When the elementary step CH₂CC* → CH₂C* + C* on Al₃Ti(110) with Al termination is calculated with rev-vdW-DF2 (remark: not checked against measurements), the reaction energy with each species adsorbed separately is 0.49 eV.

When the reaction MoCl5 → MoCl5* (between the inhibitors) at a full inhibitor layer of 1-hexene (bound by BuCHCH2 → C6H11* + ½ H2; 3.4 per nm²) on bare W(110) slab (simulation cell cross-section 1.48 nm²) is calculated with r²SCAN+rVV10 (remark: not checked against measurements; the inhibitors move aside, over an unknown barrier), the final-state energy with products adsorbed, relative to reactants at infinite separation is -3.64 eV.

We ran RPBE//rev-vdW-DF2 on the reaction SiH2Br2* → SiH2Br* + Br* on Si-terminated hexagonal MoSi2(10-11) (remark: not checked against measurements; the surface itself rearranges) and found that its reaction energy with each species adsorbed separately is -0.49 eV.

When the elementary step HCOOH* + * → CHOH* + O* on Rh(211) is calculated with rev-vdW-DF2 (remark: not checked against measurements), the reaction energy with each species adsorbed separately is -0.13 eV.

When the reaction O-H* + Ru(dmpd)2 → O-Ru(dmpd)* + Hdmpd (Ru(dmpd)2 = bis(2,4-dimethylpentadienyl)ruthenium) on beta-Si₃N₄ (0001) with 6.0 OH and 6.0 NH groups per nm² (simulation cell cross-section 1.50 nm²) is calculated with r²SCAN+rVV10 (remark: not checked against measurements; the slab has a lower form), the final-state energy with products adsorbed, relative to reactants at infinite separation is -0.39 eV, the overall reaction energy, separated reactants to separated products is 1.01 eV, the reaction energy from the separated reactants to the separated products, with the surface annealed is 0.82 eV and the product desorption energy is 1.40 eV.

When the Langmuir–Hinshelwood step Al(CH₃)₃* + MoOCl₄* → Al(CH₃)₃Cl* + MoOCl₃* on Mo(321) is calculated with rev-vdW-DF2 (remark: this method puts whole depositions too far uphill), the reaction energy with each species adsorbed separately is -0.31 eV.

We ran RPBE//rev-vdW-DF2 on the elementary step BH₂F* + * → BH₂* + F* on Ru(0001) (remark: not checked against measurements; a bond is so stretched that an adsorbate may be little more than its pieces) and found that its reaction energy with each species adsorbed separately is 1.10 eV.

We ran optB88-vdW//r²SCAN+rVV10 on the reaction O-H* + Ru(EtCp)2 → O-Ru(EtCp)* + EtCpH (Ru(EtCp)2 = bis(ethylcyclopentadienyl)ruthenium) at a full inhibitor layer of acetic acid (bound by AcOH + OH* → C2H3O2* + H2O; 3.9 per nm²), less one molecule per cell, on amorphous Ta₂O₅ with 4.7 OH per 100 Å² of surface (simulation cell cross-section 1.27 nm²) (remark: not checked against measurements; one patch of a glass that a learned potential made; other bonds change too; the slab has a lower form) and found that its final-state energy with products adsorbed, relative to reactants at infinite separation is -0.36 eV and its overall reaction energy, separated reactants to separated products is 1.13 eV.

When the reaction Si-Si + HF → Si-F + H-Si of one molecule with one Si-Si bond in amorphous SiO_x network with stoichiometry x = 1.5 (represented by Si₄₄O₆₆) (lowest-lying among such bonds considered) is calculated with rev-vdW-DF2 on r²SCAN+rVV10 geometries (remark: the same calculation in r2SCAN+rVV10 missed its lab check on reaction energies; the glass is a bond-switching model), the ΔEr with respect to the isolated gas molecule and the empty glass host (exothermic if < 0) is -1.65 eV.

We ran r²SCAN+rVV10//rev-vdW-DF2 on the reaction SiIOC(CH3)(CHC(CH3)(O))* → SiOC(CH3)(CHC(CH3)(O))* + I* on Ru/Si-terminated CsCl-type RuSi(110) (remark: not checked against measurements) and found that its reaction energy with each species adsorbed separately is 0.00 eV.

We ran r²SCAN+rVV10//rev-vdW-DF2 on the reaction WOF* → WF* + O* on Si-terminated tetragonal WSi2(112) (remark: this method puts whole depositions too far uphill; the surface itself rearranges) and found that its reaction energy with each species adsorbed separately is 0.02 eV.

We ran rev-vdW-DF2//r²SCAN+rVV10 on the reaction [C6H4N3]* + HfCp(NMe2)3 → NMe2* + [C6H4N3]Hf(C5H5)(NMe2)2 (HfCp(NMe2)3 = (cyclopentadienyl)tris(dimethylamido)hafnium) at a full inhibitor layer of benzotriazole (bound by benzotriazole + OH* → C6H4N3* + H2O; 2.1 per nm²) on amorphous SiO₂ with 4.1 OH per 100 Å² of surface (simulation cell cross-section 1.45 nm²) (remark: not checked against measurements; one patch of a glass that a learned potential made; the slab has a lower form) and found that its final-state energy with products adsorbed, relative to reactants at infinite separation is -1.24 eV.